We ran r2SCAN+rVV10 on C24H30O18P6Tb2 [P-1, #2] and found that its electron effective mass is 3.20 mₑ. When C20H24N2O6S2 [P-1, #2] is calculated with DFT-HSE06, the calculated minimum vertical gap between the valence and conduction bands is 4.86 eV and the calculated band gap in the presence of spin-orbit coupling is 4.86 eV.